Simulation summary

Within HSEsol, the (111) surface of ceria (CeO2) (Fm-3m) (t_film = 9.5 Å) is found to have an E_vac − E_CBM of 3.88 eV. When CeO2 (Fm-3m) is measured, the electron affinity is 4 eV (from conduction band minimum versus vacuum).
Within PBEsol+D3(BJ), the (11-20) surface of CuPt-ordered Ga2PAs (t_film = 3.9 Å) is found to have an E_vac − E_CBM of 3.59 eV.
Within DFT (PBE), a (110) thin film of aluminum phosphide AlP (~12 Å thick, outermost P replaced by N) is found to have an E_vac − E_CBM of 4.21 eV.
The (11-20) surface of Sn3CGe2 (P3m1) (4.1 Å film) was studied in DFT (PBE), where its E_vac − E_CBM equals 3.97 eV.